DFT results

monoclinic hafnium dioxide (space group P21/c), O interstitial neighboring a substitutional Sn impurity at the Hf site (O_i–Sn_Hf) by HSE06 => binding energy (positive if they attract) (Sn_Hf(0) + O_i(+2) → Sn_Hf–O_i(+2)) 0.13 eV, binding energy (positive if they attract) (Sn_Hf(0) + O_i(+1) → Sn_Hf–O_i(+1)) 0.09 eV, binding energy (positive if they attract) (Sn_Hf(0) + O_i(0) → Sn_Hf–O_i(0)) -0.02 eV, binding energy (positive if they attract) (Sn_Hf(0) + O_i(-2) → Sn_Hf–O_i(-2)) 0.06 eV